Calculated properties

Compound & Space group & System & Method & γ_surf [J m⁻²] \\
\hline
(10-1)-oriented Y4Mg4ON2Se5BrF surface & P-1 & - & r²SCAN+rVV10 & 0.9 \\
hafnium molybdenum oxide (HfMo2O8) & P-31c & (0001) face & r²SCAN+U & 0.1 \\
zinc titanium oxide (Zn2Ti3O8) & P63mc & (11-22) face & r²SCAN & 1.2 \\
(0001)-oriented LiZrTaNbC2S2 surface & P63mc & - & r²SCAN & 0.7 \\
(211)-oriented La3BeCN2 surface & P4/mmm & - & r²SCAN & 0.9 \\
yttrium bismuth indium sulfide (Y5Bi2InS12) & C2/c & (11-1) face & r²SCAN & 0.4 \\
(2-23)-oriented Ag8CdAl6TcF32 surface & P-1 & - & r²SCAN & 0.5 \\
(20-21)-oriented chi-WCo3 surface & - & - & r²SCAN & 3.0 \\